With r2SCAN meta-GGA, we obtain for Sc4AgZn2Ga in R-3m a plasma frequency of 3.71 eV, a rms Fermi velocity of 3.85 ×10⁵ m/s, a resistivity times mean free path of 14.6 ×10⁻¹⁶ Ω m², a lowest plasma frequency of 3.60 eV, a highest plasma frequency of 3.77 eV and a resistivity times mean free path along best axis of 14.1 ×10⁻¹⁶ Ω m².